Task: estimate the HSE result for Mg₃SeS₂ (space group #164) (temperature: 300, grain: 20).
Answer: component of the lattice thermal conductivity tensor along c at 300 K (DFT-HSE06, BTE) 4.69 W/m·K

Task: estimate the r²SCAN result for the (112̄2) surface of Hf₅ZnSb₃ (space group #193).
Answer: work function Φ 3.95 eV

Task: estimate the the bands' velocities (r2SCAN, with PBEsol's spin-orbit correction) result for Li2Pd3Pt (space group C2/m).
Answer: r2SCAN plasma energy including any spin-orbit correction 4.66 eV

Q: What does r2SCAN+U give for Sr₂GdCu₂TaO₈ (space group #140)?
A: The net spin moment is 0.00 μB/atom.

Q: What does r²SCAN give for Ruddlesden-Popper Sr₂CoO₄?
A: The bulk modulus K is 130 GPa.

Q: What does r²SCAN give for Cd₃Te₂S (space group #44)?
A: The calculated bandgap energy is 0.99 eV.

Task: estimate the r²SCAN result for β-distrontium silicate (space group #14).
Answer: mean atomic volume 14.0 Å3/atom

Task: estimate the r2SCAN+U with the gap of HSE06, with independent particles result for magnesium metavanadate (space group #2).
Answer: extinction coefficient κ of the film at a wavelength of 248 nm 0.81 and real part of the film's complex refractive index at 248 nm 2.99

Q: What does Meep, on r2SCAN give for TiPtGa (space group #194)?
A: The wire-grid extinction ratio (ER) at λ = 193 nm is 18.7 dB and the optical transmission through the wire-grid polarizer (WGP) at 193 nm is 29 %.

Task: estimate the r²SCAN result for the (112̄0) surface of FeCo₃Al₂ (space group #164).
Answer: work function Φ 4.84 eV

Q: What does r²SCAN give for the (001) surface of Ag2HgSiSe4 (space group I-42m) (remark: may be polar)?
A: The surface energy γ is 0.90 J/m².

Q: What does HSE06+D3 give for Ti₃O₃N₂ (space group #63)?
A: The net spin moment is 0.00 μB/atom.

Task: estimate the strained cells' levels (r2SCAN, without spin-orbit coupling) result for KSn (space group #142).
Answer: hole deformation potential 0.6 eV

Task: estimate the HSE result for Ba₃Sc₄O₉ (space group #166).
Answer: calculated bandgap energy 4.98 eV

Q: What does HSE give for InGeSe (space group #166)?
A: The calculated direct band gap is 0.97 eV, the calculated band-gap energy (incl. SOC) is 0.94 eV, the calculated density is 5.06 g/cm^3 and the decomposition energy ΔE_d (compound minus competing phases) is 6 meV per atom.

Task: estimate the GGA-PBEsol result for Nb₂BN (space group #63).
Answer: shear modulus of elasticity 191 GPa and E 474 GPa

Q: What does fully quasi-harmonic phonons in HSE06 (with r2SCAN's k-mesh correction) give for Ca₃MoO₆ (space group #148)?
A: The mean linear thermal expansivity at T = 300 K from fully quasi-harmonic HSE06 phonons is 9.4 ppm/°C.

Q: What does Boltzmann equation in PBEsol give for zinc cobaltite (space group #227) (temperature: 300)?
A: The average lattice thermal conductivity at 300 K from the Boltzmann transport equation (PBEsol) is 49.94 W/m·K, the lowest directional κ_L at 300 K from the PBEsol phonon Boltzmann transport equation is 49.94 W/m·K, the max/min anisotropy ratio of κ_lat at 300 K from Boltzmann transport calculations using the PBEsol functional is 1.00, the average fractional linewidth Γ/ω at T = 300 K from the phonon BTE with PBEsol force constants is 0.35 % and the ratio of off-diagonal to total phonon thermal conductivity at 300 K in a PBEsol BTE calculation is 1.23 %.

Task: estimate the r²SCAN result for MnFeB₂ (space group #11).
Answer: calculated density 6.67 g/cm^3, decomposition energy ΔE_d (compound minus competing phases) 23 meV per atom, E_coh per atom 5.43 eV per atom and density of states at the Fermi energy 0.41 per eV per atom

Task: estimate the r²SCAN result for Rh2TiGe (space group I4/mmm).
Answer: net spin moment 0.00 μB/atom

Q: What does r2SCAN+rVV10 give for the (110) surface of CsIOF₄ (space group #62)?
A: The surface energy γ is 0.22 J/m².

Task: estimate the linear response in r2SCAN result for Nd4SbTe3 (space group I4/mmm).
Answer: electron-phonon coupling constant 0.41

Task: estimate the r2SCAN+rVV10, for the best-conducting or the mean polarisation result for HgSn₃SbP (space group #11) (remark: above a zero of ε1 at 0.70 eV that is too damped to count).
Answer: lowest plasmon energy (best-conducting or mean polarization) 13.77 eV

Q: What does r2SCAN with independent particles and HSE06's gap, at long wavelengths give for Ba2In2O5 (space group Ima2)?
A: The IPA birefringence Δn(0) in the static limit is 0.079 and the long-wavelength refractive index (IPA) is 1.98.